First-principles data

- Au₂Cu₄Co₂Ru (Immm, no. 71): PET-OMat-S (machine-learned potential) (remark: doubtful: the cell and its end members may not have kept one structure) excess enthalpy over a mechanical mixture of I4/mmm RuCu₄Au₄ and I4/mmm RuCo₄Cu₄ 60.90 meV/atom
- RuCo3Cu4Au (Imm2): PBEsol (remark: doubtful: the cell and its end members may not have kept one structure) excess enthalpy over a mechanical mixture of I4/mmm RuCu₄Au₄ and I4/mmm RuCo₄Cu₄ 37.24 meV/atom